DFT results

Ca3Ga4Si2 [C2/m, No. 12] / DFT-r2SCAN / mean imaginary dielectric constant ε₂ due to interband transitions at wavelengths of 800 to 2500 nm 30
Hf2RhAl3 [P6_3/mmc, No. 194] / DFT-r2SCAN / mean imaginary dielectric constant ε₂ due to interband transitions at wavelengths of 800 to 2500 nm 32
TiCu3 [Pmmn] / DFT-r2SCAN / mean imaginary dielectric constant ε₂ due to interband transitions at wavelengths of 800 to 2500 nm 32
LaPtCuSi2 [I-4m2] / DFT-r2SCAN / mean imaginary dielectric constant ε₂ due to interband transitions at wavelengths of 800 to 2500 nm 22
La4SiAs2S [P2/m] / r2SCAN+rVV10 / mean imaginary dielectric constant ε₂ due to interband transitions at wavelengths of 800 to 2500 nm 14
Ti3GaAl2 [Cmmm, No. 65] / DFT-r2SCAN / mean imaginary dielectric constant ε₂ due to interband transitions at wavelengths of 800 to 2500 nm 25
NbPd15Zn4 [P4/mmm] / DFT-r2SCAN / mean imaginary dielectric constant ε₂ due to interband transitions at wavelengths of 800 to 2500 nm 58
Ta6Mo5Ga [Immm, No. 71] / DFT-r2SCAN / mean imaginary dielectric constant ε₂ due to interband transitions at wavelengths of 800 to 2500 nm 51